Calculated properties

[r2SCAN+rVV10 with HSE06 band edges] In2Se3-oct/SnSe2 bilayer (remark: this method failed a lab check: barrier for holes): valence band step from In2Se3-oct to SnSe2 = 0.376 eV
[r2SCAN+rVV10] CaF2 (110) on PbSb2O6 (11-20): interfacial work of separation = 0.773 J m⁻², minimum atom–atom distance between film and substrate = 2.04 Å, dipole-induced potential shift at the interface = -1.58 eV
[r2SCAN+rVV10 with HSE06 band edges] cubic CdS (110) on TlBiS2 (10-14), fit 2: valence band step from TlBiS2 to CdS = -1.05 eV, conduction band step from TlBiS2 to CdS = 0.665 eV
[r2SCAN+rVV10 with HSE06 band edges] FeNi (100)/cubic SrZrO3 (110) interface (remark: this method failed a lab check: a barrier's change between two metals on one substrate): n-type barrier height = 1.14 eV, p-type barrier height = 3.71 eV